First-principles data

clean Si(001)-2×1, strained by −1.5% in its plane, neutral Ge atom on Si's site, 2.29 nm² cell by r2SCAN+rVV10 => d_avg of the Ge–host bonds with Ge in atomic layer 6 2.37 angstrom, mean length of the Ge atom's bonds to the host (in the ninth atomic layer) 2.37 Å